{"compound": "boron nitride", "space_group": "F-43m", "system": "Mg on the B site next to C on the B site, charge -1, spin 1/2, about C1 symmetry, nucleus: B with 4 N at 1.50 to 1.58 Å, 2.36 Å from the atom with the most spin", "method": "HSE06", "remark": "this charge is never the stable one; in a test radical the isotropic part was over 25% off the all-electron value", "isotropic ¹¹B hyperfine coupling constant [MHz]": 26.6, "dipolar hyperfine coupling T of ¹¹B (A∥ = a_iso + 2T) [MHz]": 2.08}